1. Co₆RhPt in P4/mmm, (111) face: r2SCAN meta-GGA work function Φ 4.65 eV
2. pyrite-type nickel diphosphide: r2SCAN meta-GGA heat of formation -0.43 eV/atom [experimental value: NiP2 (C2/c): formation enthalpy = -40 kcal/mol (298 K)]
3. CsBi₂VO₆ in P2₁/m: G0W0 with spin-orbit coupling theoretical band gap E_g 4.21 eV
4. rock-salt thorium nitride: r2SCAN, from the Fermi surface mean free-carrier plasma frequency ω_pl 6.70 eV